DFT results

Compound	Space group	System	Theory	Surface energy per unit area [J/m2]
Y3Ga5O12 (YGG)	Ia-3d	(110)-oriented surface	r2SCAN	1.98
Mg5Pd6Si	Cmmm	(100) surface	r2SCAN	1.13